Task: estimate the PBEsol ΔSCF on r2SCAN+rVV10 geometries result for an I atom (bonded to Hf, and to Ni and Si of the surface) of intact adsorbed HfI4 on clean NiSi(010) (Pnma setting, b the shortest axis) (surface coverage 0.89 nm⁻²) (remark: its lab check passed, but had no case like this; the thin slab distorts; the surface is metastable, as it has a lower form; partly dissociated, with a bond stretched by over 18%; at best metastable, as a reacted form is lower).
Answer: core-level I 3d5/2 binding energy (from the Fermi level, calibrated to one measured line) 619.37 eV